First-principles data

[DFT-r2SCAN] In2Mg3Sr2 in No. 12: ρλ along the worst axis = 30.8 ×10⁻¹⁶ Ω m², current spin polarization = 10 %
[r2SCAN+rVV10] VSc2Te4 in No. 8: formation energy relative to the convex hull = 11 meV atom⁻¹, cohesive energy = 4.54 eV atom⁻¹, D_calc = 5.63 g/cm3, formation energy E_f calculated with spin–orbit coupling (SOC) = -1.191 eV atom⁻¹
[DFT-r2SCAN] Mg2Au8In in Immm: ρλ along the worst axis = 21.5 ×10⁻¹⁶ Ω m²
[r2SCAN+rVV10] PuPb2NaCl8 in No. 10: magnitude of ms(Pu) with SOC = 4.54 μB, total spin mag. moment incl. SO coupling = 4.85 μB per formula unit